First-principles data

* monoclinic Zn<sub>2</sub>Ga<sub>4</sub>Se<sub>5</sub>S<sub>3</sub> (Cm, No. 8): r2SCAN meta-GGA bulk modulus 49 GPa
* tetragonal ordered Ga<sub>0.8</sub>Al<sub>0.2</sub>N (P-4m2, No. 115): r²SCAN+rVV10 formation energy -0.89 eV/atom